When the dissociation step *CCHCCC → *CCHCC + *C on the (110) facet of RuAl terminated by both Al and Ru is calculated with harmonic transition-state theory on r²SCAN+rVV10//rev-vdW-DF2 (remark: the same calculation in rev-vdW-DF2 missed its lab check on barriers; the slab's lower magnetic state isn't used), the log10 of the forward rate constant in s⁻¹ (200 °C) is 2.3, the log10 of the forward rate constant in s⁻¹ (300 °C) is 4.1, the log10 of the forward rate constant in s⁻¹ (400 °C) is 5.5 and the log10 of the backward rate constant in s⁻¹ (300 °C, per site at unit coverages) is -1.3.
When the ligand transfer F* + AlCl2(CH3) → Cl* + AlFCl(CH3), which hands Cl to a top In atom (originally bonded to 6 F) on InF₃ surface with (011̄2) orientation (1.17 nm² supercell) is calculated with RPBE//r²SCAN+rVV10 (remark: r2SCAN+rVV10 missed its lab check on barriers; no saddle was found; the barrier from the intact adsorbed state is unknown; the path is probably at a poor site), the overall barrier (largest rise from any state to a later one, desorption included) is 0.25 eV.
We ran rev-vdW-DF2 on the band of the antisymmetric Mo-F stretch of F bonded to Mo and Rh (the lower in wavenumber of 2 such; one mode per cell) at the reacting site after the step MoF6 → MoF5* + F* on Rh(111) with no preadsorbed species (1.0 nm² surface cell) (remark: such values missed their lab check in r2SCAN+rVV10; the product may have lower forms) and found that its harmonic wavenumber is 381 cm-1.
We ran PBEsol on r²SCAN geometries on gold diffusion via vacancies in tantalum hemicarbide (P3̄m1) (occupying the Ta lattice site, associated with a missing Ta atom) (remark: the same calculation in r2SCAN missed its lab check) and found that its activation energy of diffusion at a fixed vacancy concentration is 1.85 eV.
When gaseous La(NCO)3 (name: tris(isocyanato)lanthanum) is calculated with B2GP-PLYP-D3(BJ)//ωB97X-D3(BJ) (remark: not checked against measurements), the vertical ionization energy is 10.72 eV, the adiabatic ionization energy is 9.71 eV, the vertical electron affinity is 1.52 eV, the adiabatic electron affinity is 1.64 eV and the anion vertical detachment energy is 1.86 eV.
When the reaction SiI₂OC(CH₃)(CHC(CH₃)(O))* → SiIOC(CH₃)(CHC(CH₃)(O))* + I* on Sc/Si-terminated ScSi(010) (axes c < a < b) is calculated with rev-vdW-DF2 (remark: this method missed its lab check; further bonds break past the saddle), the activation barrier from the adsorbed reactant is 0.14 eV.
We ran RPBE on r²SCAN geometries on Tiᵢ migration in Nb₄N₃ (I4/mmm) (remark: not checked against measurements) and found that its migration barrier (within the (001) plane) is 1.81 eV, its migration barrier (in all three dimensions) is 2.91 eV and its solution energy at the highest saddle (against bulk Ti) is 7.27 eV.
We ran r²SCAN molecular dynamics on one impact of a neutral 50 eV Ar atom on HF-treated α-cristobalite SiO₂(101), 4.9 single silanols and 2.5 added HF per nm² (incidence normal to the surface, impact site 0.1 Å from the uppermost Si atom, passing 0.65 Å from F sitting 0.4 Å above the top and 0.10 Å from Si sitting 1.1 Å below the top, target at 0 K, depths relative to the host's topmost atom, positive down) (remark: the total energy wasn't well conserved; one trajectory, not a mean) and found that its kinetic energy of the projectile (at 0.8 fs) is 50.01 eV, its kinetic energy of the projectile (at 5 fs) is 49.85 eV, its kinetic energy of the projectile (at 9.2 fs) is 48.12 eV, its kinetic energy of the projectile (at 13.4 fs) is 37.80 eV, its kinetic energy of the projectile (at 16.1 fs) is 27.06 eV and its kinetic energy of the projectile (at 19.2 fs) is 19.82 eV.
When amorphous-phase Ti₆₀B₁₅N₂₅ (prepared by the melt-quenching technique) is calculated with GGA-PBEsol (remark: some light atoms bonded to each other; a learned potential made the glass), the density is 4.78 g/cm³.
When an ordered monolayer of the thiol C4H10S (R-SH → RS* + H*, R = butyl, H* on a surface anion) on bare rutile GeO2(110) is calculated with r²SCAN+rVV10 on rev-vdW-DF2 geometries (remark: not checked against measurements; sensitive to the slab's thickness; a small difference, which magnifies errors; at one density or more, not every molecule is bonded to the surface; at one density or more, protons moved, so the layer isn't quite the equation's product), the reaction energy per added molecule (on going from 3.74 to 4.20 per nm², negative if favourable) is -0.3 eV.
When one Xe atom in GeSe₂ in the amorphous state is calculated with rev-vdW-DF2 on r²SCAN+rVV10 geometries (remark: not checked against measurements; a learned potential made the glass; in some cells counted from a lower form of the glass), the solution energy at the lowest site (from the free gas, negative if bound, median over 5 cells) is -0.19 eV.
When the point defect Co(Hf) in HZO (Pc) (polar orthorhombic phase, Hf and Zr in alternate (001) planes, charge 0, spin 5/2, about C1 symmetry, nucleus: Zr with 7 O at 2.05 to 2.29 Å, 3.65 Å from the atom with the most spin) is calculated with HSE (remark: not checked against measurements; a lower, rearranged state exists), the quadrupole coupling eQVzz/h of ⁹¹Zr is 20.9 MHz and the field-gradient asymmetry η is 0.56.
We ran RPBE-D3//r²SCAN+rVV10 on SiH2(NHtBu)2 adsorbed on hydroxylated rutile SnO2(110), with 4.7 terminal OH and 4.7 bridging OH per nm² (coverage 0.58 per nm², reacted: its Si on 1 O, rearranged, and in the adsorbate 1 Si-H bond opened and 1 N-H bond formed, and in the surface 1 O-H bond opened and 1 O-H bond formed) (remark: not checked against measurements; electrons probably enter the slab's conduction band, so it's sensitive to the cell and method; depends on the slab's thickness; other products may be lower) and found that its reactive adsorption energy from the gas (negative if exothermic) is -2.49 eV.
When the gas-phase conversion of W(NH₂)₃Br₂ to W(NH₂)₄Br via protonolysis by NH₃ with release of HBr is calculated with PW6B95-D3(BJ)//ωB97X-D3(BJ) (remark: the same calculation in ωB97M-V missed its lab check on activation energies; the saddle lies below the separated products; strong spin-orbit coupling is left out), the activation enthalpy at 298 K (from separated reactants, doublet path) is 44.1 kJ/mol.
We ran r²SCAN with HSE06 band edges + a polaron self-interaction correction on Sc on Zn's site in zinc-blende ZnSe (F-43m) (in the growth that favours it most, with chemical potentials relative to the elements of -2.38 eV for Sc and 0 eV for Zn) (remark: not checked against measurements) and found that its formation energy with Fermi level at valence band top (charge 0) is 1.71 eV.
When the vapor-phase ligand metathesis of ZrF₄ with SiH₂I₂ giving ZrF₃I and SiH₂FI is calculated with transition-state theory with Eckart tunneling on PBE0-D3(BJ)//ωB97X-D3(BJ) (remark: not checked against measurements), the log10 of the rate constant in cm³ molecule⁻¹ s⁻¹ (100 °C, high-pressure limit) is -20.1, the log10 of the rate constant in cm³ molecule⁻¹ s⁻¹ (200 °C, high-pressure limit) is -18.9, the log10 of the rate constant in cm³ molecule⁻¹ s⁻¹ (300 °C, high-pressure limit) is -18.1 and the log10 of the rate constant in cm³ molecule⁻¹ s⁻¹ (400 °C, high-pressure limit) is -17.6.
When an O vacancy with 2 N in place of 2 O beside it near the interface of orthorhombic Hf0.5Zr0.5O2(100) on amorphous SiO2 (offset 0.3 Å from interface no. 1 toward the interior of the orthorhombic Hf₀.₅Zr₀.₅O₂) is calculated with HSE (remark: one site in one model; this method missed its lab check), the isotropic N-14 hyperfine coupling of the atom with the most spin (charge state +4) is 49.9 MHz.
We ran ωB97M-V/C-PCM//B3LYP-D4 on water-induced Si-O bond cleavage of the Si(C₆H₅)(OH)₂-OSiH₃ cluster (low-k film or silane monolayer model) in aqueous solution (neat H₂O, associative path, 3 added explicit H₂O) (remark: this method missed its lab check) and found that its Gibbs energy barrier at 25 °C (largest rise from the reactants or any minimum reached first) is 96.4 kJ/mol and its log10 of the Eyring rate per bond in s⁻¹ (25 °C, in pure water) is -4.1.
We ran r²SCAN on a Be(Ga)-P(N) pair in wurtzite gallium nitride (q = -1) and found that its Bader charge of N (mean over 2 atoms 2.2 Å from the defect's centre) is -1.74 e, its Bader charge of N (one atom 2.3 Å from the defect's centre) is -1.74 e, its Bader charge of Ga (mean over 3 atoms 2.8 Å from the defect's centre) is 1.41 e, its Bader charge of Ga (one atom 3.0 Å from the defect's centre) is 1.62 e, its Bader charge of N (one atom 3.2 Å from the defect's centre) is -1.61 e and its Bader charge of Ga (mean over 3 atoms 3.2 Å from the defect's centre) is 1.61 e.
We ran PBE0-D3(BJ)/SMD//B3LYP-D4 on NH₄⁺-assisted cleavage by F⁻ of the Si–Ge bond in a SiH₃-GeH₃ cluster representing SiGe in water (microsolvated by 3 additional H2O, c(preassociated etchant) = 1 mol/L, associative path) (remark: this method missed its lab check; the change with temperature is unreliable; ωB97M-V's barriers for Ge and SiGe are far above those from measured etch rates) and found that its log10 of the Eyring rate per bond in s⁻¹ (80 °C, 1 mol/L of preassociated etchant) is -0.3.
When an isolated HfO₂(011) slab of 5 cation layers cleaved from the bulk polar orthorhombic Pmn21 phase (indices based on a 3.4 × 5.1 × 3.8 Å cell, 1 HF uptake on each face per 43 Å² cell, faces named relative to the as-cut polar direction) is calculated with PBEsol on r²SCAN+rVV10 geometries (remark: not checked against measurements; the film left that phase as it relaxed, and what it became depends on the search), the excess energy per surface area (mean of both faces, relative to the crystal and free HF at 0 K) is 0.116 J/m² and the energy relative to the bulk monoclinic (P21/c) phase and free HF at 0 K is 146.6 meV per cation.
When the Mo(111) slab with a single Mg-for-Mo substitution at 5.2 Å depth is calculated with r²SCAN+rVV10 on rescaled rev-vdW-DF2 geometries (remark: the same calculation in rev-vdW-DF2 missed its lab check on pure metals), the substitution energy (Mg taken from solid Mg, Mo returned to solid Mo) is 1.41 eV.
When a threefold-coordinated Ga atom with one dangling bond and three N neighbours, near the interface between SiO₂ and the polar faces of Al₀.₂₅Ga₀.₇₅N (0.6 Å into the Al0.25Ga0.75N from interface 1, the metal face, (0001), of Al0.25Ga0.75N against SiO2, total charge 0, reaction: Ga• + H2O → Ga-OH + H) is calculated with r²SCAN+rVV10 (remark: one path at one site in one model; the released atom ends up bonded, not free; more than one step, with one saddle converged; not checked against measurements), the energy of the transition state relative to the neutral dangling bond alone and H2O in the gas is -0.85 eV.
When gaseous Rh(EtCp)(CO) (name: carbonyl(ethylcyclopentadienyl)rhodium) is calculated with G0W0@ωB97X-D3(BJ)//ωB97X-D3(BJ) (remark: not checked against measurements; a ground state's spin is unsure), the binding energy of occupied level 1 (counted from the highest, with levels of like energy grouped) is 6.7 eV, the binding energy of occupied level 2 (counted from the highest, with levels of like energy grouped) is 7.8 eV, the binding energy of occupied level 3 (counted from the highest, with levels of like energy grouped) is 8.5 eV, the binding energy of occupied level 4 (counted from the highest, with levels of like energy grouped) is 9.2 eV, the binding energy of occupied level 5 (counted from the highest, with levels of like energy grouped) is 9.6 eV and the binding energy of occupied level 6 (counted from the highest, with levels of like energy grouped) is 10.1 eV.
When the SnS-type GeTe monolayer (paraelectric phase, on the ferroelectric lattice) is calculated with GGA-PBEsol (remark: not checked against measurements; the gap closes, so it's sensitive to the k-mesh), the energy relative to the polar form is 12.42 meV per 4-atom cell.
When a slab model of the cubic ZrO₂ (100) surface (Fm-3m, free-standing, 6 cation layers) (H₂O adsorbed on both faces, 1 per 26 Å² on each) is calculated with r²SCAN+rVV10 (remark: not checked against measurements; the film left that phase as it relaxed, and what it became depends on the search; sensitive to the arrangement of H), the magnitude of the difference between its faces' vacuum levels is 0.00 eV.
We ran GGA-PBEsol on iron monoaluminide (Pm3̄m) (tensile loading in the [100] direction, uniaxial stress state) (remark: not checked against measurements; in r2SCAN an instability sets in before the peak) and found that its engineering tensile strain at the peak stress is 15 %.
When quicklime (Fm3̄m) (tensile loading in the [100] direction, uniaxial stress state) is calculated with r²SCAN (remark: past the first instability in r2SCAN), the volume change (at 10% tensile strain) is 6.4 %, the volume change (at 12.5% tensile strain) is 8.1 %, the volume change (at 15% tensile strain) is 9.9 %, the volume change (at 17.5% tensile strain) is 11.8 %, the volume change (at 20% tensile strain) is 13.6 % and the volume change (at 22.5% tensile strain) is 15.5 %.
We ran r²SCAN+rVV10 on the reaction AlCH3(g) + NH2* → NH(AlH(CH3))* (insertion in a surface bond) at a surface Al atom on otherwise H-covered AlN(0001) (H on three top atoms in four, a neighbouring Al bears H, 1.00 nm² cell) (remark: not checked against measurements; a lower path may exist; the path was followed in a higher electronic state; the surface rearranged as it relaxed) and found that its transition-state energy (relative to the separated reactants) is -1.59 eV and its reverse barrier is 2.09 eV.
We ran harmonic transition-state theory on rev-vdW-DF2 on the reaction Al(CH3CH(CH2)CH3)3* → Al(CH3CH(CH2)CH3)2* + CH3CH(CH2)CH3* on Al-terminated θ-CuAl2(001) precovered with 2.7 (Cp) per nm² (1.83 nm² cell) (remark: this method missed its lab check on clean surfaces' barriers; the barrier may be too high, as the path starts above the reactants' lowest state; a lower path, on which other bonds change too, may exist; may be too fast, as any rise to the separated fragments isn't counted) and found that its log10 of the forward rate constant in s⁻¹ (200 °C) is -4.8, its log10 of the forward rate constant in s⁻¹ (300 °C) is -1.8, its log10 of the forward rate constant in s⁻¹ (400 °C) is 0.3 and its log10 of the reaction probability per collision from the gas (300 °C, if the layer doesn't block it) is -11.1.
When the reaction of the HF₂⁻ anion with MoO₂(OH)–OMoO₂OH (model compound for MoO₃) that cleaves the Mo–O linkage in water (4 additional explicit waters, etchant concentration 1 mol/L, via initial coordination of the entering group to the metal) is calculated with ωB97M-V/C-PCM//B3LYP-D4 (remark: this method missed its lab check; the metal has fewer neighbors than in many solids, so may react far more easily than its film; the metal may hold too few waters; ωB97M-V's barriers on metals are below measured ones; forms with a further bridge, which can be much lower, were left out), the Gibbs energy barrier at 25 °C (largest rise from the reactants or any minimum reached first) is 37.5 kJ/mol and the log10 of the Eyring rate per bond in s⁻¹ (25 °C, 1 mol/L of etchant) is 6.2.
When an O atom (bonded to 1 In and 3 Zn; 3.13 Å from the defect) at an O vacancy with one H 2.2 Å away (charge -1; as H on metal; the missing O was bonded to 4 Zn; the metals nearest to the vacant site are Zn at 1.6 Å, Zn at 1.6 Å, Zn at 1.9 Å, Zn at 2.3 Å and Zn at 3.4 Å) in amorphous In-Zn oxide (In:Zn = 1:5) is calculated with HSE06 on r²SCAN geometries (remark: such values missed their lab check; a learned potential made the glass; it may ionize in a larger cell; metals trap two of the electrons, and in HSE06 such forms are almost never as stable as charge +1), the quadrupole coupling C_Q of ¹⁷O is -2.42 MHz.